Simulation summary

When tin on the silicon sublattice at the Si core of a basal 30° Shockley partial in hexagonal SiC in P63mc (4H polytype, Burgers vector 1/3⟨1-100⟩, line along ⟨11-20⟩, glide plane (0001), core structure: glide set, with its core atoms paired along the line, one defect per 12.3 Å of line) is calculated with HSE06 on r²SCAN geometries (remark: the same calculation in r2SCAN missed its lab check in Si), the binding energy to the dislocation (positive if they attract, charge 0) is 0.60 eV.
We ran r²SCAN+rVV10 on the reaction Mo(NtBu)2(NMe2)2 → Mo(NtBu)2(NMe2)* + NMe2* (Mo(NtBu)2(NMe2)2 = bis(tert-butylimido)bis(dimethylamido)molybdenum) at a full inhibitor layer of butanal (bound by butanal → C4H7O* + ½ H2; 5.6 per nm²), less one molecule per cell, on clean TiN(100) surface (1.78 nm² cell) (remark: not checked against measurements; an unconfirmed saddle) and found that its transition-state energy (relative to the separated reactants) is 1.33 eV, its activation barrier (from the adsorbed state) is 2.16 eV and its shift of the transition-state energy by the inhibitor (inhibited less uninhibited surface, each at its best site) is 4.35 eV.
We ran transition-state theory on rev-vdW-DF2//r²SCAN+rVV10 on the etch step (*Si)2(*SiF)SiF + MeOH(g) → (*Si)2(*SiF)Si(OCH3) + HF(g) (MeOH replacing F) on fluorine-passivated Si(100)-2×1 surface with one fluorine atom on each dimer atom (1.18 nm² cell) (remark: r2SCAN+rVV10 missed its lab check on barriers) and found that its log10 of the rate of crossing the barrier in s⁻¹ (from the gas at 1 Torr, per free site, 25 °C) is -2.2, its log10 of the rate of crossing the barrier in s⁻¹ (from the gas at 1 Torr, per free site, 250 °C) is -0.6, its log10 of the rate of crossing the barrier in s⁻¹ (from the gas at 1 Torr, per free site, 600 °C) is 0.4, its log10 of the rate constant of crossing the barrier in s⁻¹ (from the adsorbed state, 25 °C) is 1.2, its log10 of the rate constant of crossing the barrier in s⁻¹ (from the adsorbed state, 250 °C) is 6.0 and its log10 of the rate constant of crossing the barrier in s⁻¹ (from the adsorbed state, 600 °C) is 8.5.
When gaseous ZrHCl3 (name: trichlorohydridozirconium) is calculated with ωB97M-V//ωB97X-D3(BJ) (remark: not checked against measurements), the vertical ionization energy is 11.57 eV, the adiabatic ionization energy (the cation is rearranged) is 9.84 eV, the vertical electron affinity is 1.05 eV, the adiabatic electron affinity is 1.54 eV and the anion vertical detachment energy is 2.02 eV.
When a surface Al atom (bonded to 3 O, and to F of the adsorbate; 0.2 Å above the adsorbate-free surface's top heavy atom; one of 2 alike) beside intact adsorbed hexafluoroacetylacetone (enol) on bare α-Al2O3 (0001) substrate (coverage 0.73 per nm²) is calculated with PBEsol ΔSCF on r²SCAN+rVV10 geometries (remark: its lab check passed, but had no case like this; at best metastable, as a reacted form is lower; a bond of the surface opens), the core-level Al 2p3/2 binding-energy shift (relative to the substrate's own line) is 0.40 eV.
When Cl-doped Σ3 (111)[1-10] symmetric tilt grain boundary in bcc Mo (one solute atom per 0.69 nm²) is calculated with r2SCAN (remark: only its sign was checked against measurements), the Rice-Wang change in the work of separation per solute atom (negative if embrittling) (solute left where the cleavage finds it) is -3.97 eV and the change in the work of separation per area (solute left where the cleavage finds it) is -0.92 J/m².
When Gd-substituted polar orthorhombic HfO2 with Gd on 12.5% of cation sites and 3.12% of the O sites vacant to compensate it ((001) film at +2% biaxial strain, one quasi-random Hf28Gd4O62 cell, single domain, axis 1 the long one and 3 along the polarization as counted from fluorite) is calculated with LDA (remark: not checked against measurements), the elastic constant C11 is 300 GPa, the elastic constant C22 is 356 GPa, the elastic constant C33 is 347 GPa, the elastic constant C23 is 119 GPa, the elastic constant C13 is 107 GPa and the elastic constant C12 is 108 GPa.
When a two-atom system of uncharged Nb and Sn in free space (lowest electronic state found, spin-unrestricted) is calculated with scalar-relativistic LDA (remark: unlike r2SCAN's), the net number of unpaired spins (0.45 Å apart) is 1 and the net number of unpaired spins (1.3 Å apart) is 1.
When orthorhombic Pt2Al in Pnma (axes b < a < c) is calculated with r2SCAN, the lattice constant a is 5.418 Å, the lattice constant b is 4.076 Å and the lattice constant c is 7.933 Å.
When the O-site N dopant in amorphous InGaZnO (In/Ga/Zn = 4/2/3) (at an O site originally bonded to Ga at 1.88 Å, Zn at 2.05 Å, Zn at 2.06 Å, In at 2.41 Å) is calculated with r2SCAN (remark: a learned potential made the glass; not checked against measurements, and a related check on crystals missed; a single hole may be bound too weakly; one site in one model), the transition level below conduction band (+1/0) is 0.94 eV, the transition level below conduction band (0/-1) is 1.04 eV, the transition level above valence band (+1/0) is 0.32 eV and the transition level above valence band (0/-1) is 0.21 eV.
When a Si dangling bond (backed by three Si, a model of the Pb1 centre) with added O near the interface of SiO2 layer on Si(001) (0.7 Å into the Si from interface 2) is calculated with TASK (remark: one site in one model; a lower structure may be missing; the passivant also bonds to other atoms; the defect moves or rebonds away from this site; a nearby site is lower; the same calculation in HSE06 missed its lab check), the transition level above valence band of Si (0/-1) is 0.58 eV.
When a vacancy on the Si sublattice next to a vacancy on the N sublattice (V_Si–V_N) in beta-Si3N4 in P63/m (in its lowest form at each charge) is calculated with DD-r²SCAN (remark: not checked against measurements), the relaxation volume (charge -1, Fermi level at the valence band top) is -7.6 Å³, the relaxation volume (charge -1, Fermi level at the conduction band bottom) is -9.8 Å³, the slope of the formation energy with tensile biaxial strain in the (001) plane (charge -1, Fermi level at the valence band top) is 280 meV/%, the slope of the formation energy with tensile strain under uniaxial stress along [100] (charge -1, Fermi level at the valence band top, minimum over orientations) is 0 meV/% and the slope of the formation energy with tensile strain under uniaxial stress along [100] (charge -1, Fermi level at the valence band top, maximum over orientations) is 186 meV/%.
When F on O's site in amorphous In-Ga-Zn oxide (In:Ga:Zn = 2:1:1) (at an O site originally bonded to Ga at 1.79 Å, Zn at 1.93 Å, In at 2.08 Å) is calculated with HISS (remark: a learned potential made the glass; not checked against measurements; one site in one model), the reaction energy of filling the O vacancy (negative if favourable) (from ½F2, charge 0 when empty and +1 when filled, Fermi level at the conduction band minimum) is -4.76 eV and the reaction energy of filling the O vacancy (negative if favourable) (from ½F2, charge +2 when empty and +1 when filled, Fermi level at the conduction band minimum) is -5.72 eV.
When the reaction Ru(C2H5)* + O* → Ru(CH3CH)* + OH* on Ru(10-11) is calculated with rev-vdW-DF2 (remark: this method missed its lab check; the barrier may be too low, as DFT didn't follow the whole path), the activation barrier from the separately adsorbed reactants is 1.47 eV.
When the reaction Al(CH3CH(CH2)CH3)I* → AlI* + CH3CH(CH2)CH3* on Al-terminated θ-CuAl2(001) is calculated with rev-vdW-DF2, the Al-C distance in the transition state (breaking bond) is 2.88 Å, the magnitude of the transition state's imaginary frequency (rigid slab) is 72 cm-1 and the zero-point correction to the forward barrier is -0.03 eV.
When an added Li atom in a-CaMgSi2O6 (Fermi level at mid-gap) is calculated with r²SCAN+rVV10 on r²SCAN geometries (remark: not checked against measurements; a learned potential made the glass), the most stable charge state is 1 e.
When the gas-phase reaction InCl(OH)2 → InCl(OH) + OH is calculated with CCSD(T)//PBE0-D3(BJ) (remark: not checked against measurements), the bond dissociation enthalpy at 298 K is 346.8 kJ/mol.
When interstitial F in Ni3Si in Pm-3m (most stable site, F next to 1 Si and 3 Ni) is calculated with r2SCAN, the Bader charge of F is -0.88 e and the Bader volume of F is 7.5 Å³.
When the intermediate of the Si(OH)3-OSi(OSiH3)3 + F⁻ reaction (Si–O cleavage, aqueous, SiO2 cluster model) (3 further explicit waters, etchant at 1 mol/L, associative path; at this point: adduct) is calculated with ωB97M-V/SMD//B3LYP-D4, the Si-O Wiberg bond order (bond to the leaving group) is 0.54, the intrinsic atomic orbital charge on the central Si is 1.90 e, the intrinsic atomic orbital charge on the leaving O is -1.03 e and the Si-F Wiberg bond order (new bond) is 0.47.
We ran r2SCAN on Co on the Mo site (Co_Mo) in tetragonal Mo2N in I41/amd and found that its Bader charge of Co is 0.36 e, its magnetic moment of Co is 1.63 μB, its relaxation volume is -1.9 Å³ and its shortest Co-N distance is 2.10 Å.
We ran r²SCAN with HSE06 band edges on In on the Ge site (In_Ge) in tetragonal GeSi3 in P-4m2 (an ordered alloy) (remark: this method missed its lab check) and found that its highest stable charge is 0.00 e and its lowest stable charge is -1 e.
When an O atom (neighbours Ga at 1.87 Å (which has 4 O), Ga at 1.88 Å (4 O), Zn at 2.07 Å (4 O); 3.44 Å from the defect) at interstitial H (charge -1; as H on metal; nearest metals Zn at 1.6 Å, Ga at 2.4 Å, Zn at 2.8 Å, Zn at 2.9 Å and Zn at 3.0 Å) in amorphous In-Ga-Zn-O (In:Ga:Zn = 1:3:6) is calculated with HSE06 ΔSCF on r²SCAN geometries (remark: not checked against measurements; a learned potential made the glass; usually not the lowest form at this charge; without the cell's charged background, about 0.2 eV higher per unit of positive charge), the core-level O 1s binding-energy shift (relative to its element's mean in the defect-free film) is 0.42 eV.
We ran HSE06 + transition-state theory with a kT/h prefactor on a Si dangling bond (backed by two Si and one O) near the interface of Al2O3 on Si(001) (0.6 Å into the Si from interface 1, the upper (001) face of Si against Al2O3, total charge 0, reaction: Si• + HF → Si-F + H) (remark: one path at one site in one model; a route with other bond changes is lower; the released atom ends up bonded, not free; not checked against measurements) and found that its log10 of the zero-point-corrected forward rate per second (at 125 °C) is -4.5, its log10 of the zero-point-corrected forward rate per second (at 400 °C) is 2.8, its log10 of the zero-point-corrected reverse rate per second (at 125 °C) is -8.0 and its log10 of the zero-point-corrected reverse rate per second (at 400 °C) is 0.8.
We ran LAK on r²SCAN geometries on an In atom (bonded to 5 O; 3.68 Å from the defect) at an O vacancy (charge +2; the missing O was bonded to 2 In and 1 Zn; nearest metals Zn at 2.1 Å, In at 2.2 Å, In at 2.3 Å, In at 3.3 Å and Zn at 3.5 Å) in amorphous In-Ga-Zn-O (In:Ga:Zn = 2:1:3) (remark: such values missed their lab check, which had only other elements; a learned potential made the glass) and found that its quadrupole coupling C_Q of ¹¹⁵In is 98 MHz.